Calculated properties

scalar-relativistic MP2 run on neutral K atom interacting with a neutral Co atom in vacuum, lowest electronic state found, relative to the separate atoms (remark: not checked against measurements; far from CCSD(T), as second order isn't enough) finished: interatomic potential at 1.2 Å = 21.19 eV, interatomic potential at 1.3 Å = 11.75 eV, interatomic potential at 1.4 Å = 6.755 eV, interatomic potential at 1.5 Å = 5.110 eV, interatomic potential at 1.6 Å = 3.282 eV
scalar-relativistic CCSD(T) run on neutral Cr atom interacting with a neutral Cs atom in vacuum, lowest electronic state found, relative to the separate atoms (remark: not checked against measurements; less sure, as one determinant describes the pair poorly) finished: interatomic potential at 0.9 Å = 268.5 eV, interatomic potential at 1.5 Å = 24.42 eV, interatomic potential at 2.2 Å = 1.615 eV, interatomic potential at 2.4 Å = 0.574 eV, interatomic potential at 2.6 Å = -0.015 eV, interatomic potential at 2.8 Å = -0.372 eV
scalar-relativistic Hartree-Fock run on an isolated pair of neutral Br atoms, lowest electronic state found, relative to the separate atoms (remark: not checked against measurements) finished: interatomic potential at 1.3 Å = 46.25 eV, interatomic potential at 1.4 Å = 29.90 eV, interatomic potential at 1.5 Å = 18.88 eV, interatomic potential at 1.6 Å = 11.53 eV, interatomic potential at 1.8 Å = 3.524 eV, interatomic potential at 2 Å = 0.341 eV
scalar-relativistic ωB97M-V run on an isolated pair of neutral H and La atoms, lowest electronic state found, relative to the separate atoms (remark: not checked against measurements) finished: interatomic potential at 0.25 Å = 746.0 eV, interatomic potential at 0.3 Å = 499.2 eV, interatomic potential at 0.35 Å = 348.0 eV, interatomic potential at 0.4 Å = 252.2 eV, interatomic potential at 0.45 Å = 188.8 eV, interatomic potential at 0.5 Å = 144.6 eV